Calculated properties

Fe2Pt6Ni [#69] was studied in r2SCAN, where its DOS within ~0.4 eV of EF equals 0.561 states/eV per atom, its spin polarisation near the Fermi level equals -36.42 % and its highest spin moment of any atom equals 3.477 μB.

Within r2SCAN, V_{Ti} (q = 0) (6-fold site) in Ti3ZnC2 MAX phase (simulation box of 48 atoms) is found to have a DOS within ~0.4 eV of EF of 0.523 states/eV per atom.

Within r2SCAN+D3(BJ)-ATM, Ga4PSb3 [#160] is found to have a DOS within ~0.4 eV of EF of 0.041 states/eV per atom.

Mo5RuAl2 [#115] was studied in HSE06, where its DOS within ~0.4 eV of EF equals 0.439 states/eV per atom.

Pt4S3Se4Te [#1] was studied in rVV10, where its DOS within ~0.4 eV of EF equals 0.262 states/eV per atom.

Within LDA, LaCr4Al8 [#12] is found to have a DOS within ~0.4 eV of EF of 0.844 states/eV per atom, a spin polarisation near the Fermi level of -3.53 % and a highest spin moment of any atom of 0.404 μB.

ZrNbCo4 [F-43m] was studied in r2SCAN, where its DOS within ~0.4 eV of EF equals 1.112 states/eV per atom, its spin polarisation near the Fermi level equals 8.29 % and its highest spin moment of any atom equals 1.484 μB.

Within r2SCAN+D3(BJ), I substituting for S (next to 3 W) in WMoS2Te2 [P21/m] (1 in 8) is found to have a DOS within ~0.4 eV of EF of 0.342 states/eV per atom.

Within HSE06, H_{i} (q = 0) in MoNi8 [#139] (simulation box of 27 atoms) is found to have a DOS within ~0.4 eV of EF of 0.630 states/eV per atom.

W2TiVO8 [#25] was studied in PBEsol, where its DOS within ~0.4 eV of EF equals 0.538 states/eV per atom, its spin polarisation near the Fermi level equals 2.38 % and its highest spin moment of any atom equals 1.318 μB.

Within PBEsol, Hf2ZrNi3Ga3 [#38] is found to have a DOS within ~0.4 eV of EF of 0.440 states/eV per atom and a ΔE_mix vs. P-62m HfNiGa and P-62m ZrNiGa of 0.274 meV per atom.

Within PBEsol, V_{Ta} (q = 0) (site 1 of 3) in Ta3MoC2 [#156] (simulation box of 24 atoms) is found to have a DOS within ~0.4 eV of EF of 0.421 states/eV per atom.

Within PBEsol, a neutral Cu-on-La antisite in LaCu2GeSi [I4mm] (25-atom cell) is found to have a DOS within ~0.4 eV of EF of 0.332 states/eV per atom.

Within PBEsol, Li_{Ge} in GeCu2O4 [#70] (1/4 substitution) (remark: not the ground state; doubtful) is found to have a DOS within ~0.4 eV of EF of 0.519 states/eV per atom and a total magnetic moment per cell of 4.089 μB.

Nb_{W} in Co2WSi2 [#139] (1/5 substitution) was studied in HSE06 (remark: doubtful: the average over energy may be far from the value at the Fermi level itself, and can even change the other way), where its DOS within ~0.4 eV of EF equals 0.289 states/eV per atom.

V2MoCo [#225] was studied in r2SCAN, where its DOS within ~0.4 eV of EF equals 0.771 states/eV per atom, its spin polarisation near the Fermi level equals 42.79 % and its highest spin moment of any atom equals 1.360 μB.

W_{Cr} in CrPt2Ni [#123] (with 12.5% tungsten) was studied in r2SCAN+rVV10, where its DOS within ~0.4 eV of EF equals 0.889 states/eV per atom, its spin polarisation near the Fermi level equals 26.80 %, its total magnetic moment per cell equals 27.3 μB and its highest spin moment of any atom equals 3.147 μB.

Au_{Ir} in IrAg2CuAl4 [#156] (1/4 substitution) was studied in vdW-DF, where its DOS within ~0.4 eV of EF equals 0.216 states/eV per atom.

Within BEEF-vdW, V_{Mg} (q = 0) in MgPd4Sb [#12] (simulation box of 36 atoms) is found to have a DOS within ~0.4 eV of EF of 0.406 states/eV per atom.

La2CoGe2 [#12] was studied in r2SCAN+rVV10, where its DOS within ~0.4 eV of EF equals 0.750 states/eV per atom.

La substituting for Pr in PrNi2Ge2 [I4/mmm] (1 in 5) was studied in PBEsol (remark: doubtful), where its DOS within ~0.4 eV of EF equals 1.618 states/eV per atom.

Within N12, Cu_{Ni} (q = 0) (next to 2 Cu and 10 Ni) in Ni8Cu3 [#12] (simulation box of 33 atoms) is found to have a DOS within ~0.4 eV of EF of 1.450 states/eV per atom, a spin polarisation near the Fermi level of -37.10 %, a total magnetic moment per cell of 8.627 μB and a highest spin moment of any atom of 0.497 μB.

Within HSE06, SrMg2InGe [#107] is found to have a DOS within ~0.4 eV of EF of 0.227 states/eV per atom.

Within r2SCAN, Li_{V} (12-fold site) in V3B2 [#127] (1/18 substitution) is found to have a DOS within ~0.4 eV of EF of 0.416 states/eV per atom.